Calculated properties

formula & case & functional & remark & result \\
\hline
the reaction TaNF4* → TaNF3* + F* on N-terminated ε-TaN(10-11) & - & r2SCAN+rVV10//rev-vdW-DF2 & this method puts whole depositions too far uphill & surface reaction energy ΔE, each adsorbate in its own cell -1.07 eV \\
an isolated pair of neutral Ar and Hf atoms & lowest electronic state found & scalar-relativistic r2SCAN & - & highest occupied one-electron energy level at an internuclear separation of 0.7 Å -4.00 eV; highest occupied one-electron energy level at an internuclear separation of 0.8 Å -4.14 eV; highest occupied one-electron energy level at an internuclear separation of 0.9 Å -4.26 eV; highest occupied one-electron energy level at an internuclear separation of 1 Å -3.88 eV; highest occupied one-electron energy level at an internuclear separation of 1.1 Å -4.06 eV; highest occupied one-electron energy level at an internuclear separation of 1.2 Å -3.76 eV \\